First-principles data

According to PET-OMat-S (machine-learned potential), hexagonal NbSiC2 [No. 186] has a G_VRH of 80.07 GPa, a Young's modulus (Voigt–Reuss–Hill average) of 209.8 GPa, a C11 of 321.0 GPa, a C12 of 112.8 GPa, a C13 of 109.6 GPa and a C33 of 355.1 GPa.
At the PET-OMat-S (machine-learned potential) level, orthorhombic ordered Ni2Ge0.5Si0.5 [No. 26] shows a volume per atom of 11.4 Å³/atom.
At the rev-vdW-DF2 level, hexagonal AlNbSe2Te2 [No. 187] shows a volume per atom of 23.9 Å³/atom.
According to rev-vdW-DF2, orthorhombic ordered GeS0.5Se0.5 [No. 31] has a m_h* (harmonic average over directions) of 0.320 mₑ.